formula & symmetry & case & method & remark & result \\
\hline
BeSnPAs & Cc, no. 9 & point defect V(P) (q = 0), 32-atom cell & DFT-r2SCAN & doubtful: a label or description may not fit the structure that was computed & mean outward NN displacement Δr around the defect 0.475 Å \\
Zn₄CdIn₃Ga₄ & I4mm, no. 107 & - & r2SCAN+D3(BJ)-ATM & doubtful & ΔH_mix relative to ZnInGa (P4/nmm) and ZnCdGa (P4/nmm) 3.679 meV atom⁻¹ \\
Hf6MnZn5 & Immm & - & DFT-PBEsol & - & heat of formation -0.22 eV/atom \\
ZnPbTi₄N₂ & P6̄m2, no. 187 & - & DFT-r2SCAN & - & density of states N(E) averaged over approximately EF ± 0.4 eV 0.558 states/eV per atom \\
LaSc2Al3 & P4/mmm & - & DFT-HSE06 & - & density of states N(E) averaged over approximately EF ± 0.2 eV 0.397 states/eV per atom \\
RuSnSe(100) surface & P2₁/c, no. 14 & 11.8 Å film & MS1 & - & CBM depth below vacuum 3.86 eV \\
CaLaRu₂Sn₂ & P4mm, no. 99 & point defect Ga(Sn) (site 2 of 2), 1 in 8 & DFT-HSE06 & - & density of states N(E) averaged over approximately EF ± 0.4 eV 0.374 states/eV per atom \\
LiInP₂O₇ & P2₁, no. 4 & point defect Sn(In), 1 in 4 & DFT-PBEsol & - & net spin magnetic moment per cell 1 Bohr magnetons; maximum atom-resolved spin moment 0.243 Bohr magnetons \\
V₆MoSi & Pm3̄, no. 200 & - & OFR2 & - & theoretical band-gap energy 0.00 eV \\
Ti₂NbGe₆ & C222, no. 21 & - & DFT-HSE06 & - & density of states N(E) averaged over approximately EF ± 0.2 eV 0.275 states/eV per atom \\
V8Ru & I4/mmm & (101) surface, 5.6 Å film & DFT-PBEsol & - & surface energy γ 3.16 J m⁻² \\
Ti₆AlAs₂ & P6̄2m, no. 189 & - & DFT (LDA) & - & density of states N(E) averaged over approximately EF ± 0.4 eV 0.665 states/eV per atom \\